Computed values

Compound	Case	Theory	Remark	Log10 of the desorption rate constant in s⁻¹ (200 °C)	Log10 of the desorption rate constant in s⁻¹ (300 °C)	Log10 of the desorption rate constant in s⁻¹ (400 °C)
iPr-dad adsorbed on Al-terminated NiAl(100)	iPr-dad: 1,4-diisopropyl-1,4-diazabutadiene	detailed balance with unit sticking on rev-vdW-DF2	this method missed its lab check on binding energies	-24.2	-16.5	-11.1